Computed values

crystal, case, theory, remark, result
the reaction CH3N(CH2)CH3* → CH3N(CH2)CH2* + H* on Al-terminated RuAl(100), -, r2SCAN+rVV10//rev-vdW-DF2, not checked against measurements, reaction energy at infinite separation of the adsorbed species 0.37 eV
bare Ru(0001), "reaction [C2H3O2]* + Ru(cymene)(chd) → [C2H3O2]Ru(cymene)* + chd (Ru(cymene)(chd) = (1,3-cyclohexadiene)(p-cymene)ruthenium) at a full inhibitor layer of acetic acid (bound by AcOH → C2H3O2* + ½ H2; 7.6 per nm²), less one molecule per cell,, 1.57 nm² cell", rev-vdW-DF2//r2SCAN+rVV10, not checked against measurements, E(separated products) − E(separated reactants) 2.60 eV
reaction BC* → B* + C* on Al-terminated θ-CuAl2(001), -, r2SCAN+rVV10//rev-vdW-DF2, not checked against measurements, reaction energy at infinite separation of the adsorbed species 0.82 eV
dissociation of CH3CH* into CH2CH* and H* on the Si-terminated TiSi(210) surface (lattice parameters b < c < a), -, r2SCAN+rVV10//rev-vdW-DF2, not checked against measurements, reaction energy at infinite separation of the adsorbed species 0.44 eV
"loss of one H atom from adsorbed CHOH to the surface, forming COH* and H*, on Si-terminated NbSi2(10-12)", -, RPBE//rev-vdW-DF2, not checked against measurements; the surface itself rearranges, reaction energy at infinite separation of the adsorbed species -0.11 eV
amorphous Zr2Al2O7, "reaction Al-O + HF → Al-F + H-O of one molecule with one Al-O bond, at one 1.76 Å bond picked for a low product, with the attacked Al bonded to 4 O, and the leaving O to 3 Al at angles of 116° and 141° to the bond", r2SCAN on r2SCAN+rVV10 geometries, the same calculation in r2SCAN+rVV10 missed its lab check on reaction energies; a learned potential made the glass; other bonds change too; the search is unsure in glasses with a metal; the molecule splits at another bond first; the attacked bond doesn't fully break, reaction energy relative to the gas-phase molecule and the pristine glass (negative = exothermic) -1.14 eV
the reaction SiH2N(C(CH3)(NCH3))(CH3)* → SiHN(C(CH3)(NCH3))(CH3)* + H* on Si-terminated IrSi(011) (axes b < a < c), -, rev-vdW-DF2, not checked against measurements, reaction energy at infinite separation of the adsorbed species -0.44 eV
surface reaction Co(CH2CHCH2)(CO)3(ads) + H(ads) → Co(CO)3(ads) + CH3CHCH2(ads) on Al/Co-terminated CoAl(110), -, optB88-vdW//rev-vdW-DF2, this method puts whole depositions too far uphill, reaction energy at infinite separation of the adsorbed species -2.79 eV
the reaction SiCl3F* → SiCl3* + F* on Ni/Si-terminated NiSi(111), -, rev-vdW-DF2, not checked against measurements, reaction energy at infinite separation of the adsorbed species -1.27 eV
"loss of one H atom from adsorbed CH3NCH2 to the surface, forming CH3NCH* and H*, on Si-terminated CoSi2(111)", -, optB88-vdW//rev-vdW-DF2, not checked against measurements, reaction energy at infinite separation of the adsorbed species 0.00 eV
Si(100)(2×1) with two H atoms per dimer (one on each Si), "etch step (*Si)2(*SiH)CH + H(g) → (*Si)2CH2 + *SiH• (H• breaking the C-Si dimer bond, from the C side; C in place of the reacting Si atom), 1.18 nm² surface cell", r2SCAN+rVV10, not checked against measurements, ΔE_rxn from isolated reactants to product -2.08 eV
"a-Si2N2O with NH2, OH and NH surface densities of 1.7, 3.4 and 3.4 nm⁻²", "reaction NH2* + BuSH → SBu* + NH3 (BuSH = butanethiol), 1.18 nm² supercell", r2SCAN+rVV10, not checked against measurements; its edge-sharing tetrahedra may be unusually reactive; one patch of a glass that a learned potential made; the slab has a lower form, E(separated products) − E(separated reactants) -0.24 eV
decomposition of adsorbed CH3N(CH3)CH2CN(CH3)CH3 to adsorbed CH3N(CH3)CH2C and adsorbed N(CH3)2 on Al/Ni-terminated NiAl(110), -, RPBE//rev-vdW-DF2, not checked against measurements, reaction energy at infinite separation of the adsorbed species -0.40 eV
Cu2O(100) with 5.6 bridging OH per nm² (a model of copper's native oxide), "reaction [C5H7O2]* + Ru(EtCp)2 → EtCp* + [C5H7O2]Ru(EtCp)* (Ru(EtCp)2 = bis(ethylcyclopentadienyl)ruthenium) at a full inhibitor layer of acetylacetone (enol) (bound by Hacac + OH* → C5H7O2* + H2O; 2.8 per nm²), 1.43 nm² cell", rev-vdW-DF2//r2SCAN+rVV10, not checked against measurements, ΔE_rxn (separated reactants → adsorbed products) 1.93 eV
surface reaction C6H6(ads) + O(ads) → cyclo[CCHCHCHCHCH](ads) + OH(ads) on W(110), -, optB88-vdW//rev-vdW-DF2, not checked against measurements, reaction energy at infinite separation of the adsorbed species 1.23 eV
bare Cu(111), "reaction thiophene → C4H3S* + H* (by C-H scission), 0.88 nm² cell", optB88-vdW//r2SCAN+rVV10, not checked against measurements, "ΔE_rxn (separated reactants → adsorbed products, surface annealed) -0.09 eV"
ring cleavage of surface-bound cyclo[C(CH)CCHCHCH] to give the open-chain species CHCCHCHCHC* on Pt(111), -, rev-vdW-DF2, not checked against measurements, reaction energy at infinite separation of the adsorbed species -0.51 eV
amorphous WO3 with 4.1 OH/nm² (model of the native oxide on W), "reaction [C4H9S]* + MoO2Cl2 → Cl* + [C4H9S]MoO2Cl at a full inhibitor layer of butanethiol (bound by BuSH + OH* → C4H9S* + H2O; 4.1 per nm²), 1.46 nm² supercell", optB88-vdW//r2SCAN+rVV10, not checked against measurements; one patch of a glass that a learned potential made, ΔE_rxn (separated reactants → adsorbed products) -0.57 eV
β-Si3N4(0001) with 6.0 OH/nm² and 6.0 NH/nm², "reaction O-H* + HfCl4 → O-HfCl3* + HCl at a full inhibitor layer of (dimethylamino)trimethylsilane (bound by SiMe3(NMe2) + H* → SiC3H9* + C2H7N; 2.0 per nm²), 1.50 nm² supercell", rev-vdW-DF2//r2SCAN+rVV10, not checked against measurements; the slab has a lower form, E(separated products) − E(separated reactants) 0.73 eV
otherwise H-covered Si(001) with a (2×1) reconstruction, "reaction SiH3* + H* → SiH2* + H2(g) (elimination from an adsorbed fragment; the group's H leaves with the other site's H) at the two atoms of one dimer (Ge-SiH3 and Ge-H), 2.36 nm² surface cell", RPBE//r2SCAN+rVV10, not checked against measurements; a structure isn't fully relaxed; its electronic state is in doubt; the path's product lies well above the lowest, surface reaction energy excluding product desorption 2.14 eV; energy required to desorb the gaseous product -0.03 eV
"loss of one H atom from adsorbed CH3C(C)CH3 to the surface, forming CH3C(C)CH2* and H*, on Al-terminated Al3Ti(110)", -, rev-vdW-DF2, not checked against measurements, reaction energy at infinite separation of the adsorbed species 0.29 eV
MoO2F(a) → MoOF(a) + O(a) on the Mo(111) facet, -, optB88-vdW//rev-vdW-DF2, this method puts whole depositions too far uphill, reaction energy at infinite separation of the adsorbed species 0.44 eV
a-HfAl2O5, "reaction Hf-O + HF → Hf-F + H-O of one molecule with one Hf-O bond, one scissile bond of 2.12 Å picked for a low-energy TS, attacked Hf centre bearing 6 O, departing O bearing 2 Al and 1 Hf at 100° and 106° to the scissile bond", r2SCAN+rVV10, this method missed its lab check on reaction energies; a learned potential made the glass; the search is unsure in glasses with a metal; the molecule falls apart with no barrier; the attacked bond doesn't fully break, reaction energy relative to the gas-phase molecule and the pristine glass (negative = exothermic) -0.68 eV
uncovered monoclinic ZrO2 (-111), "ligand transfer O* + Hhfac → O-H* + hfac*, which hands hfac to a top Zr atom (originally bonded to 6 O), 1.33 nm² surface cell", HSE06-D3(BJ)//r2SCAN+rVV10, not checked against measurements, "reaction energy referenced to the separated reactants -2.47 eV; reaction energy (from the separated reactants to the product, in the surface's lowest form found) -2.89 eV"
CH3CH2CH2CH3* → CH3CH2CH2CH2* + H* on Al/Sc-terminated Al3Sc(111), -, rev-vdW-DF2, not checked against measurements, reaction energy at infinite separation of the adsorbed species 0.06 eV
a-SnO2, "reaction Sn-O + HF → Sn-F + H-O of one molecule with one Sn-O bond, one bond chosen as representative, 2.02 Å long, coordination 6 O at the attacked Sn and 3 Sn at the leaving O, angles to the bond at that O 123° and 139°", rev-vdW-DF2 on r2SCAN+rVV10 geometries, the same calculation in r2SCAN+rVV10 missed its lab check on reaction energies; a learned potential made the glass; other bonds change too; the search is unsure in glasses with a metal; the molecule splits at another bond first; the attacked bond doesn't fully break, reaction energy relative to the gas-phase molecule and the pristine glass (negative = exothermic) 0.47 eV
bond cleavage in adsorbed SiH2F yielding SiHF* + H* on the Mo/Si termination of tetragonal MoSi2(110), -, rev-vdW-DF2, not checked against measurements, reaction energy at infinite separation of the adsorbed species -0.07 eV
hydrogenated amorphous silicon carbonitride (SiCN:H) with 39% H (modelled as Si36N22C28H54), "reaction Si-H + H2O → Si-OH + H2 of one molecule with one Si-H bond, at one 1.49 Å bond picked for a low transition state, with the attacked Si bonded to 1 H, 2 N and 1 C, and the leaving H to 1 Si", rev-vdW-DF2 on r2SCAN+rVV10 geometries, the same calculation in r2SCAN+rVV10 missed its lab check on reaction energies; the glass is a bond-switching model, "energy of reaction (referenced to the free gas and pristine glass, with the byproduct desorbed to the gas phase, negative when favorable) -1.10 eV"
the reaction HCOOH* → HCOO* + H* on Ir(211), -, RPBE//rev-vdW-DF2, not checked against measurements, reaction energy at infinite separation of the adsorbed species -1.13 eV
reaction Sc(Cp)* → Sc* + (Cp)* on Sc/Si-terminated ScSi(010) (axes c < a < b), -, optB88-vdW//rev-vdW-DF2, this method puts whole depositions too far uphill; the program warned about an electronic state, reaction energy at infinite separation of the adsorbed species 0.78 eV
"amorphous SiO2 with 4.1 OH per nm², carrying the product of O-H* + Ru(dmpd)2 → O-Ru(dmpd)* + Hdmpd", "reaction Ru(dmpd)* + H2 → RuH* + Hdmpd, 1.45 nm² supercell", optB88-vdW//r2SCAN+rVV10, not checked against measurements; one patch of a glass that a learned potential made; the precursor's own reaction is doubtful; the slab has a lower form, ΔE_rxn (separated reactants → adsorbed products) -0.21 eV; E(separated products) − E(separated reactants) 2.83 eV; energy of desorption of the volatile product 3.05 eV
reaction of Rh(CH3CH(CH2)CH3)(PF3)2* with H* to form Rh(PF3)2* and CH3CH(CH3)CH3* on Al/Rh-terminated RhAl(110), -, RPBE//rev-vdW-DF2, this method puts whole depositions too far uphill, reaction energy at infinite separation of the adsorbed species -1.31 eV